Computed values

Crystal; Symmetry; System; Method; Result; experiment
B2 ruthenium monosilicide; -; applied [001]–[110] shear of +3.6%; DFT-PBEsol; lowest zone-center optical phonon frequency (negative if imaginary) 197.0 1/cm; -
InPO₄ (indium orthophosphate); #152; -; DFT-PBEsol; "lowest zone-center optical phonon frequency (negative if imaginary) 27.18 1/cm; average electronic part of the relative permittivity 2.977; directionally averaged long-wavelength refractive index 1.725; birefringence Δn (n_e − n_o) 0.023"; InPO4 (orthorhombic, Cmcm): refractive index = 1.608 (least principal value)
InAl₂Sb₃; #156; -; DFT-PBEsol; lowest zone-center optical phonon frequency (negative if imaginary) 35.26 1/cm; -
Na₂Zn₃Te₄; #215; -; PET-OMAD-S (machine-learned potential); lowest zone-center optical phonon frequency (negative if imaginary) 52.12 1/cm; -
TiMoN₂; #194; -; DFT (r2SCAN); lowest zone-center optical phonon frequency (negative if imaginary) 129.1 1/cm; -
ordered In₁.₅Al₀.₅O₃; #146; -; SevenNet-0 (machine-learned potential); lowest zone-center optical phonon frequency (negative if imaginary) 123.4 1/cm; -
CuAu-I ordered In₀.₅Ga₀.₅As; -; -; r2SCAN+D4; lowest zone-center optical phonon frequency (negative if imaginary) 57.71 1/cm; -
Li₂Ga₂Se₃Te; #156; -; PBE+D3(BJ); lowest zone-center optical phonon frequency (negative if imaginary) -34.95 1/cm; -
LaPbAlZrO₆; #216; -; MACE-MPA-0 (machine-learned potential); lowest zone-center optical phonon frequency (negative if imaginary) -186.0 1/cm; -
InGaAlN3; Cm; -; DFT-PBEsol; lowest zone-center optical phonon frequency (negative if imaginary) 135.2 1/cm; -
antifluorite dirubidium selenide; #225; +2.4% biaxial strain parallel to (110); r2SCAN+D3(BJ)-ATM; "lowest zone-center optical phonon frequency (negative if imaginary) 74.75 1/cm; average electronic part of the relative permittivity 3.100; directionally averaged long-wavelength refractive index 1.761"; -
Ni3Ag3Sb2; P4mm; -; MACE-MPA-0 (machine-learned potential); lowest zone-center optical phonon frequency (negative if imaginary) 41.83 1/cm; -